Computed values

A nanosheet of ordered NiSe$_{0.5}$Te$_{0.5}$ (#160) (3 layers) was studied in PBE+D3(BJ), where its density of states N(E) averaged over approximately E$_F$ ± 0.2 eV equals 0.751 states/eV per atom.
Within GGA-PBEsol, the (110) facet of Heusler SnRh$_2$Mn (#225) (4.4 Å film) is found to have a density of states N(E) averaged over approximately E$_F$ ± 0.2 eV of 0.749 states/eV per atom, a spin polarisation of the electronic states near the Fermi level of 28.36 % and a maximum site-projected spin moment of 3.687 μB.
BaNiS2 (P4/nmm) was studied in GGA-PBE, where its density of states N(E) averaged over approximately E$_F$ ± 0.2 eV equals 0.500 states/eV per atom.
Within PBE+D3(BJ), the (11-20) surface of Sb2InP3 (P-6m2) (9.2 Å film) is found to have a density of states N(E) averaged over approximately E$_F$ ± 0.2 eV of 0.313 states/eV per atom.
Within GGA-PBEsol, the (110) facet of SnIn$_6$ (#12) (9.7 Å film) is found to have a density of states N(E) averaged over approximately E$_F$ ± 0.2 eV of 0.417 states/eV per atom.
Within r²SCAN, the (110) facet of modified-fluorite ruthenia (5.1 Å film) is found to have a density of states N(E) averaged over approximately E$_F$ ± 0.2 eV of 0.558 states/eV per atom.
Within DFT-LDA, a (100) film of RuNi (about 8 Å thick ({111} on the underlying cubic axes)) is found to have a density of states N(E) averaged over approximately E$_F$ ± 0.2 eV of 1.427 states/eV per atom.
The (100) facet of D023 titanium trialuminide (9.7 Å film) was studied in r²SCAN, where its density of states N(E) averaged over approximately E$_F$ ± 0.2 eV equals 0.437 states/eV per atom.
The (0001) facet of heazlewoodite (trinickel disulphide) (9.3 Å film) was studied in GGA-PBE, where its density of states N(E) averaged over approximately E$_F$ ± 0.2 eV equals 0.869 states/eV per atom.
A (11$\bar{2}$0)-oriented film of MgCa (about 7 Å thick ({110} on the underlying cubic axes), with La for the outermost Ca) was studied in WC, where its density of states N(E) averaged over approximately E$_F$ ± 0.2 eV equals 1.468 states/eV per atom.
Within GGA-PBE, the (100) facet of ordered Mo$_{0.5}$W$_{0.5}$Si$_2$ (#129) (6.4 Å film) is found to have a density of states N(E) averaged over approximately E$_F$ ± 0.2 eV of 0.718 states/eV per atom.
AlRu$_2$Ta (#123) was studied in r²SCAN, where its density of states N(E) averaged over approximately E$_F$ ± 0.2 eV equals 0.208 states/eV per atom and its Fermi velocity averaged over the Fermi surface equals 5.037 10⁵ m/s.
The (001) surface of C49 TiSi2 (Cmcm) (7.1 Å film) was studied in optB88-vdW, where its density of states N(E) averaged over approximately E$_F$ ± 0.2 eV equals 0.446 states/eV per atom.
titanium monosilicide (TiSi) (#65) was studied in DFT-LDA, where its density of states N(E) averaged over approximately E$_F$ ± 0.2 eV equals 0.597 states/eV per atom and its Fermi velocity averaged over the Fermi surface equals 4.456 10⁵ m/s.
Within GGA-PBEsol, a (11$\bar{2}$0)-oriented film of niobium diboride (NbB$_2$) (about 9 Å thick) is found to have a density of states N(E) averaged over approximately E$_F$ ± 0.2 eV of 0.315 states/eV per atom.
A (001) film of TiAl2 (about 12 Å thick, with Ga for the outermost Al) was studied in DFT-LDA, where its density of states N(E) averaged over approximately E$_F$ ± 0.2 eV equals 0.476 states/eV per atom.